{"formula": "2H-WSe₂ (space group P63/mmc) with Re replacing 4.17% of the W atoms (6.7×10²⁰ cm⁻³)", "case": "bulk layered crystal, periodic array of neutral dopants, at the undoped r2SCAN+rVV10 lattice, site symmetry mm2, no spin-orbit coupling", "xc": "r2SCAN on r2SCAN+rVV10 geometries", "remark": "not checked against measurements; another form is close in energy, and other methods may prefer it", "calculated mean energy of the majority-spin Re d level in the gap (above the valence band edge) [eV]": 0.87, "calculated bottom of the majority-spin Re d level in the gap (above the valence band edge) [eV]": 0.65, "calculated top of the majority-spin Re d level in the gap (above the valence band edge) [eV]": 0.960, "filling of the majority-spin Re d level in the gap [%]": 97, "share on Re of the majority-spin Re d level in the gap [%]": 32}